Calculations on S-substituted MgO(100) (0.7 O per nm² replaced, starting from the bare surface) (1.41 nm² cell) with rev-vdW-DF2//r2SCAN+rVV10 yield a shift of the vacuum level from the unmodified surface (against the potential deep in the slab) of 0.44 eV. With DFT-HSE06, we obtain for a •N≡Al3 dangling bond with an added F, near the interface of Al₂O₃ on Al₀.₂₅Ga₀.₇₅N(0001) (1.3 Å into the Al0.25Ga0.75N from interface 2, the N face, (000-1), of Al0.25Ga0.75N against Al2O3) (remark: one site in one model; the site was built around H, so may be tight; a lower structure may be missing; the passivant doesn't stay bonded at the defect; the defect moves or rebonds away from this site; not checked against measurements) a passivation reaction energy (negative if exothermic) exchanging atoms with F2 molecules (Fermi level at mid-gap of Al0.25Ga0.75N) of -1.57 eV and a passivation reaction energy (negative if exothermic) from HF, releasing 1/2 H2 (Fermi level at mid-gap of Al0.25Ga0.75N) of 1.33 eV. With HISS, we obtain for an As-site vacancy in zincblende aluminium arsenide (No. 216) (net spin 1 μB at charge 0 and 0 μB at charge -1) (remark: one charge is never the lowest (negative U)) a mass-weighted displacement ΔQ between the charge states (0/-1) of 3.93 amu^½ Å and a largest displacement of an atom between the charge states (0/-1) of 0.26 Å. With ωB97X-D3(BJ), we obtain for gaseous TaH3(HCOO)Cp a dipole moment of 3.16 D.